Computed values

According to DFT-HSE06, As_S (site 1 of 3) in Zn3Cd5S3Se5 (space group P3m1) (1 in 9) (remark: doubtful: it includes the strain energy of another functional's geometry) has a substitution energy of 2.54 eV.
At the HSE06+D3(BJ) level, Nb substituting for Re (site 1 of 2) in MoReS2Te2 (space group P3m1) (1 in 6) (remark: doubtful: it includes the strain energy of another functional's geometry) shows a substitution energy of -3.70 eV.
At the SOGGA level, Tl_Al in AlCo2Si2 (space group P-3m1) (1 in 6) shows a substitution energy of 3.26 eV.
According to DFT-r2SCAN, Au_Zn in ZnAg2Cl4 (space group I-4) (1 in 5) has a substitution energy of 3.55 eV.
According to DFT-r2SCAN, Se_Te (site 1 of 2) in Bi3Y8SbTe4 (space group R-3m) (1 in 8) has a substitution energy of -0.56 eV.
At the DFT-PBEsol level, Cu substituting for Pt in BaPt4Ge12 (space group Im-3) (1 in 8) shows a substitution energy of 1.52 eV.
According to revTPSS, Pb substituting for Ru in Ba3ZrRu2O9 (space group P63/mmc) (1 in 4) (remark: doubtful: it includes the strain energy of another functional's geometry) has a substitution energy of 1.39 eV.
At the DFT-r2SCAN level, Te substituting for Ge (site 2 of 3) in CaGeO3 wollastonite (space group P-1) (1 in 6) shows a substitution energy of 2.92 eV.